First-principles data

gaseous S3, name: trisulfur | binary-encounter-Bethe (BEB) theory on G0W0 levels//ωB97X-D3(BJ) (remark: this method missed its lab check) | peak value of the total electron ionisation cross-section Q_ion: 11.4 Å²